Simulation summary

At the r2SCAN+D3(BJ) level, CSe2 in Cmce (at 6 GPa) shows a mean atomic volume of 20.9 Å3/atom.
According to GGA-PBEsol, GaIr3Sc2 in R-3m, #166 has a C33 of 322.5 GPa, a C44 of 56.46 GPa, a ħω_p (directional average) of 4.074 eV, an in-plane Drude plasma frequency of 3.189 eV, a ħω_p,c of 5.428 eV and an orientation-averaged ρλ product of 12.52 10⁻¹⁶ Ω m².
According to PET-MAD-S 1.6 (machine-learned potential), Au3Ba2Ge in Pmm2, #25 has a mean atomic volume of 28.2 Å3/atom.
At the r²SCAN level, Al3CuTi2 in P2/m, #10 shows a N(E) within ~0.4 eV of E_F of 0.489 states/eV per atom and an ω_max(Γ) of the simulation cell of 395.8 1/cm.